DFT results

- Sr2Pd (I4/mcm), (101) surface, 12.7 Å thick film: HSE12s calculated band gap 0.00 eV